Computed values

When IrRh2Al4 [Cmmm] is calculated with OFR2, the heat of formation is -0.9 eV atom⁻¹.
When Li4SiGeS6 [Cm] is calculated with DFT-PBEsol, the heat of formation is -1.0 eV atom⁻¹.
We ran MACE-MPA-0 (machine-learned potential) on Mg2Ir3Zn3 [Amm2] and found that its heat of formation is -0.3 eV atom⁻¹.
We ran SevenNet-l3i5 (machine-learned potential) on MgZr3Rh4 [R-3m] and found that its heat of formation is -0.8 eV atom⁻¹.
When Ga5PAs3Sb [Imm2] is calculated with DFT-r2SCAN, the heat of formation is -0.4 eV atom⁻¹.
When ordered WSi1.5Ge0.5 [Amm2] is calculated with MACE-MPA-0 (machine-learned potential), the heat of formation is -0.2 eV atom⁻¹.
We ran r²SCAN+D4+SOC on SrAgP [P6_3/mmc] (remark: doubtful: it includes the strain energy of another functional's geometry) and found that its heat of formation is -0.9 eV atom⁻¹.
When Cs2Sr2PAs [P4mm] is calculated with DFT-HSE06, the heat of formation is -0.9 eV atom⁻¹.
We ran AM05 on Mg3SiGe [Pmc2_1] (remark: doubtful: it includes the strain energy of another functional's geometry) and found that its heat of formation is -0.1 eV atom⁻¹.
We ran optB86b-vdW on ordered Ta0.25Nb0.75W [Pmmm] (remark: doubtful: it includes the strain energy of another functional's geometry) and found that its heat of formation is -0.1 eV atom⁻¹.
We ran r²SCAN+SOC on VRh2Ga [P4/mmm] and found that its heat of formation is -0.6 eV atom⁻¹.
We ran DFT-r2SCAN on BaIrRhGa5 [C2/m] and found that its heat of formation is -0.6 eV atom⁻¹.
When La3Ag2Ga4 [C2/m] is calculated with DFT-PBEsol, the heat of formation is -0.6 eV atom⁻¹.
When Fe13CoIr2 [P4/mmm] is calculated with DFT-PBEsol, the heat of formation is 0.0 eV atom⁻¹.
We ran rev-vdW-DF2 on a freestanding sheet of ZrS2Br2 [P-1] (number of layers: 1) (remark: doubtful: it includes the strain energy of another functional's geometry) and found that its heat of formation is -1.4 eV atom⁻¹.
We ran r²SCAN-L on MgHf2Ir3 [P4/mmm] (remark: doubtful: it includes the strain energy of another functional's geometry) and found that its heat of formation is -0.9 eV atom⁻¹.
We ran PBEsol+D3(BJ) on ordered Cd0.8Zn0.2Se [I-4] (remark: doubtful: it includes the strain energy of another functional's geometry) and found that its heat of formation is -0.5 eV atom⁻¹.
When Zr2Fe8SiGe3 [Amm2] is calculated with DFT-r2SCAN (remark: doubtful), the heat of formation is -0.3 eV atom⁻¹.
We ran vdW-DF2 on YMn2Si [R3m] (remark: doubtful: it includes the strain energy of another functional's geometry) and found that its heat of formation is -0.3 eV atom⁻¹.
We ran DFT-HSE06 on HfTi2GeO8 [Immm] and found that its heat of formation is -2.9 eV atom⁻¹.
When Ba3Sr2In4 [P-3m1] is calculated with DFT-HSE06 (remark: doubtful: it includes the strain energy of another functional's geometry), the heat of formation is -0.4 eV atom⁻¹.
We ran MACE-MPA-0 (machine-learned potential) on NbV2S6 [P-31m] (remark: doubtful: it includes the strain energy of another functional's geometry) and found that its heat of formation is -0.9 eV atom⁻¹.
We ran PET-OMat-S (machine-learned potential) on GdPt2Ge2 [P4/nmm] and found that its heat of formation is -0.9 eV atom⁻¹.
We ran MS2 on SrMgZnGa2 [I-4m2] (remark: doubtful: it includes the strain energy of another functional's geometry) and found that its heat of formation is -0.3 eV atom⁻¹.